Within r²SCAN, a Zn substitutional on C in titanium aluminum carbide (Ti2AlC) in P6_3/mmc, hexagonal is found to have a Zn Bader charge of -1.22 e, a local magnetic moment on Zn of 0 Bohr magnetons, a defect relaxation volume of 15.1 Å^3 and a shortest Zn-Ti interatomic distance of 2.36 Å.
The S-vacancy pair (S_C–V_Si) in 4H-silicon carbide in P6_3mc, hexagonal (4H polytype, charge 0, spin 1, on the hexagonal site of C and the hexagonal site of Si, about Cs symmetry, nucleus: C with 3 Si at 1.83 Å, with the most spin, mean of 2 alike) was studied in DD-PBE0 on HSE06 geometries, where its isotropic ¹³C hyperfine coupling constant equals 50.3 MHz, its dipolar part of the ¹³C hyperfine interaction, (A∥ − A_iso)/2 equals 23.9 MHz and its ∫(ρ↑ − ρ↓) dV over the atom's Voronoi cell equals 0.541 electrons.
Within r2SCAN + transition-state theory with a kT/h prefactor, a vacant O site near the interface of SiO2 on the (001) surface of Si0.75Ge0.25 strained to Si (5.7 Å into the amorphous SiO2 from interface 1, total charge 0, reaction: Si-Si + HCl → Si-Cl + H-Si) (remark: one path at one site in one model; an end point may not be fully relaxed; may include a change elsewhere in the stack; more than one step, with one saddle converged; the reactants have a lower arrangement; not checked against measurements) is found to have a log10 of the ZPE-corrected forward rate constant in s⁻¹ at 125 °C of -2.7 and a log10 of the ZPE-corrected forward rate constant in s⁻¹ at 400 °C of 3.9.
Within r2SCAN with semicore states, a Ga atom (bonded to 4 O at 1.81 to 1.87 Å) (the 2nd highest in coupling of 3 such) in non-crystalline Ga-Zn oxide of metal composition Ga:Zn = 2:1 (pristine structure from quench run 5) (remark: such values missed their lab check; a learned potential made the glass) is found to have a ⁷¹Ga NMR quadrupolar coupling parameter C_Q of 16.4 MHz.
Within r²SCAN, an O atom (bonded to 3 In and 1 Ga; 3.38 Å from the defect) at an O vacancy holding one H (charge +1; as H on metal; the missing O was bonded to 1 Ga and 3 Zn; nearest metals Zn at 1.8 Å, Zn at 2.0 Å, Zn at 2.3 Å, Ga at 2.9 Å and Zn at 3.4 Å) in amorphous In-Ga-Zn oxide (In:Ga:Zn = 2:1:3) (remark: not checked against measurements; a learned potential made the glass; without the cell's charged background, about 0.2 eV higher per unit of positive charge; with the core hole its sign may differ) is found to have an initial-state O 1s core-level shift (CLS) from the mean O binding energy in the defect-free film of 0.11 eV and an initial-state O 1s core-level binding energy shift relative to the same atom in the defect-free structure of -0.04 eV.
subsurface O migration toward the (111) surface of Pt (most weakly bound atom of a 14.8 atoms/nm² O adlayer (7 per cell), the rest remaining adsorbed, from its most stable site at a depth of 2.15–4.3 Å to its most stable subsurface site within 2.15 Å of the surface) was studied in r2SCAN+rVV10 on rescaled rev-vdW-DF2 geometries (remark: not checked against measurements; metastable, as a structure with a displaced host atom lies lower; the saddle leads to a state with a displaced host atom; not the effective barrier, as the route passes a lower minimum that would trap the atom), where its E_TS − E_IS without zero-point energy equals 0.69 eV.
carbon diffusion along the (20-21)[1-210] symmetric tilt grain boundary in hexagonal close-packed ruthenium was studied in RPBE (remark: the same calculation in r2SCAN missed its lab check), where its energy difference between substitutional C and the most stable state of C there equals 1.55 eV and its relative energy of interstitial C, referenced to the most stable C state there equals 0.00 eV.
Within PBEsol ΔSCF on r2SCAN+rVV10 geometries, a C atom (in C3H7O; bonded to 3 H and C; one of 2 alike) of the adsorbed product of the step Ti(OiPr)4 → Ti(OiPr)3* + OiPr* on clean TiN(100) slab (adsorbed at an areal density of 0.86/nm²) (remark: not checked against measurements; not fully relaxed in its magnetic state; the product may have lower forms; a charge-transfer final state, so the main line may lie higher) is found to have a core-level C 1s binding-energy shift (relative to C bonded to 3 H and C in gaseous Ti(OiPr)4, after adding the adsorbate-free surface's work function) of -1.13 eV.
Within HSE06, a Sb substitutional on Ga in zincblende gallium(III) arsenide (lowest-energy configuration for each charge state) is found to have a thermodynamic transition level ε(+1/0) relative to the valence band maximum at a hydrostatic volumetric strain of -1.5% of 1.115 eV, a thermodynamic transition level ε(+1/0) relative to the valence band maximum at a hydrostatic volumetric strain of +1.5% of 1.072 eV, a (+1/0) charge transition level above the VBM at -2% biaxial strain in the (001) plane of 1.033 eV, a (+1/0) charge transition level above the VBM at +2% biaxial strain in the (001) plane of 0.912 eV, a (+1/0) charge transition level above the VBM at -1% strain under uniaxial stress along [110] of 1.036 eV and a (+1/0) charge transition level above the VBM at +1% strain under uniaxial stress along [110] of 1.042 eV.
Within r²SCAN, Rh at the coincidence interface of Cu(111) with bcc Ta(110) (most stable site, one solute atom per 0.78 nm², matched at 14:10 surface cells, rotated by 10.2°, Ta strained by 3.1% and -2.7%) (remark: an idealized interface, with no sites tried inside the Ta) is found to have a nearest Ta neighbour distance from the Rh solute of 2.52 Å, a nearest Cu neighbour distance from the Rh solute of 2.54 Å, a net atomic charge of the Rh solute (Bader) of -0.79 e and an atomic volume of the Rh solute (Voronoi) of 13.6 Å^3.
Within HSE06, the Cd-Mg pair (Cd_Ga–Mg_Ga) in alpha-gallium(III) nitride (charge 0, spin 1, about Cs symmetry, nucleus: Mg with 4 N at 2.02 to 2.06 Å, part of the defect, 2.06 Å from the atom with the most spin) (remark: the isotropic part lacks core polarization) is found to have a ²⁵Mg isotropic hyperfine coupling constant of 2.32 MHz and a b(²⁵Mg) = (A∥ − a)/2 of -0.31 MHz.
Pd migration by the vacancy mechanism in RhSi in Pnma (on Rh's site, paired with a vacancy of Rh, axes b < a < c) was studied in optB86b-vdW on r2SCAN geometries (remark: not checked against measurements; an upper bound; activation energies built on it missed their lab check), where its migration barrier E_m (∥ [010]) equals 2.87 eV, its upper limit of the migration energy within the (001) plane equals 2.92 eV, its upper limit on the migration energy for diffusion in all three dimensions equals 3.34 eV and its maximum saddle-point energy of the dopant-moving jumps, with the lowest dopant–vacancy pair as zero equals 2.46 eV.
the reaction AlH(Cp)* → AlH* + (Cp)* on Al-terminated Ni2Al3(10-11) was studied in r2SCAN+rVV10//rev-vdW-DF2 (remark: the same calculation in rev-vdW-DF2 missed its lab check), where its reaction barrier measured from the adsorbed reactant equals 0.47 eV.
gaseous InHCl2 (name: dichlorohydridoindium) was studied in binary-encounter-Bethe (BEB) theory on Hartree-Fock orbitals with an ωB97M-V threshold (remark: this method missed its lab check), where its maximum total electron-impact ionization cross section equals 10.2 Å².
A Na substitutional on Ba in rhombohedral BTO (chemical potentials referenced to the elemental phases) was studied in rev-vdW-DF2 with HSE06 band edges (remark: not checked against measurements), where its defect formation enthalpy with the Fermi energy at midgap equals 3.84 eV and its favoured charge state with the Fermi energy at the middle of the band gap equals -1 e.
Within LC-ωPBE-D3(BJ)/SMD//B3LYP-D4, the aqueous cleavage of the Ge-N bond of GeF3-NHGe(OH)3 (a cluster model of the oxidised surface of a nitride of Ge) by water (3 further explicit waters, in pure water, associative path) (remark: this method missed its lab check; the change with temperature is unreliable) is found to have a log10 of the pseudo-first-order Eyring rate constant per bond in s⁻¹ at 80 °C in pure water of 6.3 and a log10 of the pseudo-first-order Eyring rate constant per bond in s⁻¹ at 160 °C in pure water of 7.6.